First-principles data

Formula	Symmetry	Case	Theory	Result
zinc-blende gallium(III) antimonide	-	shear strain of +2.25% between the [110] and [001] directions	BLYP	elastic strain energy 1.600 meV per atom; shear stress 0.701 GPa
Sr2AlNbO6	Fm-3m	+2% biaxial strain in the (111) plane	DFT (r2SCAN)	elastic strain energy 10.99 meV per atom; avg. in-plane stress (+ = tension) 7.534 GPa
HfPtS6Zr	P3m1	+2.25% isotropic strain within the (0001) plane	PET-OMAD-S+D3(BJ) (machine-learned potential)	elastic strain energy 9.970 meV per atom; avg. in-plane stress (+ = tension) 3.676 GPa
AlGa3N4	P3m1	+2.4% isotropic strain within the (0001) plane	PET-MAD-S 1.6 (machine-learned potential)	elastic strain energy 16.69 meV per atom; avg. in-plane stress (+ = tension) 9.647 GPa
full-Heusler TaFe2Al	Fm-3m	+2.4% biaxial strain in the (110) plane, other dimensions held	MS2	elastic strain energy 23.02 meV per atom; avg. in-plane stress (+ = tension) 12.41 GPa
As2Ga4InSb3	Imm2	-1% isotropic strain within the (001) plane	DFT (r2SCAN)	elastic strain energy 1.637 meV per atom; avg. in-plane stress (+ = tension) -0.967 GPa
Ca3F8Pb	Pm-3m	(001) plane strained biaxially by +1.6%, remaining dimensions unchanged	DFT (r2SCAN)	elastic strain energy 4.509 meV per atom; avg. in-plane stress (+ = tension) 3.030 GPa
C6HfSi2Ti3	P3m1	-0.75% isotropic strain within the (0001) plane	PET-OMat-S (machine-learned potential)	elastic strain energy 1.372 meV per atom; avg. in-plane stress (+ = tension) -2.316 GPa
zinc silicon nitride	R-3m	+1% strain applied along the [11-20] axis	DFT (LDA)	elastic strain energy 1.325 meV per atom; uniaxial stress σ (positive in tension) 5.004 GPa
Si3Sn	P-4m2	uniaxial [100] strain of +3%, laterally clamped	SCAN	elastic strain energy 10.14 meV per atom; uniaxial stress σ (positive in tension) 4.506 GPa
AlGaN2	P-4m2	-0.8% isotropic strain within the (001) plane	DFT (r2SCAN)	elastic strain energy 1.227 meV per atom; avg. in-plane stress (+ = tension) -2.304 GPa
Ga3InP3Sb	R3m	+1% isotropic strain within the (0001) plane	r2SCAN+SOC	elastic strain energy 2.252 meV per atom; avg. in-plane stress (+ = tension) 1.497 GPa
CsVOBrCl3	P1	+2% biaxial strain in the (100) plane	DFT-PBEsol	elastic strain energy 0.714 meV per atom; avg. in-plane stress (+ = tension) 0.194 GPa
SrCa5O6	C2/m	-1.5% biaxial strain in the (001) plane, other dimensions held	DFT-PBEsol	elastic strain energy 5.510 meV per atom; avg. in-plane stress (+ = tension) -4.312 GPa
CdSb2	I4122	-1.5% biaxial strain in the (110) plane	DFT (r2SCAN)	elastic strain energy 3.743 meV per atom; avg. in-plane stress (+ = tension) -1.285 GPa
1T-hafnium(IV) selenide	-	shear strain of +4.5% between the [1-100] and [0001] directions	rVV10	elastic strain energy 1.618 meV per atom; shear stress 0.417 GPa